Simulation summary

Compound; Case; Theory; Remark; Result
clean NiSi(010) slab (Miller indices referred to the Pnma cell with b shortest); "W atom (in F5W; bonded to 5 F, and to Si of the surface) of reacted WF6 (split into F5W (on Si) and F (on Si)), coverage 0.89 per nm²"; PBEsol ΔSCF on r2SCAN+rVV10 geometries; "not checked against measurements; the thin slab distorts; the surface is metastable, as it has a lower form; other products may be lower; less sure for a transition metal in a compound"; W 4f7/2 binding energy shift relative to W bonded to 6 F in gas-phase WF6, with the work function of the adsorbate-free surface added -6.81 eV
Ir(111), with a quarter layer of O in fcc hollows (2×2); W atom (bonded to 6 F, and to O of the surface) of intact adsorbed WF6, coverage 0.98 per nm²; r2SCAN ΔSCF on r2SCAN+rVV10 geometries; "not checked against measurements; partly dissociated, with a bond stretched by over 18%; a bond of the surface opens; less sure for a transition metal in a compound"; "W 4f7/2 binding energy shift relative to W bonded to 6 F in gas-phase WF6, with the work function of the adsorbate-free surface added -5.32 eV; W 4f7/2 BE shift due to initial-state effects, relative to W with bonds to 6 F in WF6 vapor, with the adsorbate-free surface's WF added -2.11 eV; relaxation contribution to the W 4f7/2 chemical shift relative to W bonded to 6 F in the free WF6 molecule, after addition of the adsorbate-free substrate's work function -3.21 eV"
gaseous tetrachlorooxotungsten (WOCl4); W atom (bonded to O and 4 Cl), isolated molecule; r2SCAN ΔSCF on r2SCAN+rVV10 geometries; "its lab check passed, but lacked some of these elements; functionals disagree widely; less sure for a transition metal in a compound"; "W 4f7/2 XPS peak shift in binding energy, referenced to W with 6 bonded F neighbours in WF6 vapour -2.98 eV; ΔBE_initial(W 4f7/2) vs. W bonded to 6 F in WF6(g) -1.98 eV; screening contribution to the W 4f7/2 binding energy shift with respect to W bound to 6 F atoms in gaseous WF6 -1.00 eV"
uncovered (0001) face of ruthenium; "W atom (in Cl3OW; bonded to O and 3 Cl, and to 2 Ru of the surface) of reacted WOCl4 (split into Cl3OW (on Ru) and Cl (on Ru)), coverage 0.99 per nm²"; RPBE ΔSCF on r2SCAN+rVV10 geometries; "not checked against measurements; other products may be lower; less sure for a transition metal in a compound"; W 4f7/2 core-level shift relative to W bonded to O and 4 Cl in gas-phase WOCl4, with the work function of the adsorbate-free surface added -4.95 eV